Simulation summary

According to r2SCAN, Ti8C3Sb2N3 (P-3m1) has an unscreened plasma energy of the conduction electrons of 3.82 eV, a minimum principal-axis bare plasma energy ħω_p,min of 2.67 eV, a lowest plasmon excitation energy of 15.88 eV, a Q$_{LSP}$ (−ε′/ε″) at 633 nm of 0.41, a percentage of solar radiation absorbed by an opaque slab of 38 % and a visible light transmittance of a 10 nm film of 30 %.